Compound; Symmetry; Case; Theory; Result
half-Heusler SnPdZr; -; -; r2SCAN; ΔHf -0.87 eV per atom
Mg3NSb; Pm-3m; (001) in-plane biaxial strain of +1.6%, no out-of-plane cell relaxation; LAK; "energy difference ΔE with respect to the unstrained lattice 4.737 meV atom⁻¹; mean in-plane normal stress in the tension-positive convention 3.030 GPa"
Si4GeC3; P-43m; (001)-plane biaxial strain: +0.8%; rMS-RPBEl; "electronic DOS in a window of about ±0.2 eV centered on the Fermi energy 0.135 states/eV per atom; energy difference ΔE with respect to the unstrained lattice 1.395 meV atom⁻¹; mean in-plane normal stress in the tension-positive convention 2.306 GPa"
ZnAg2Ca2Sr; C2/m; -; BEEF-vdW; electronic DOS in a window of about ±0.4 eV centered on the Fermi energy 0.740 states/eV per atom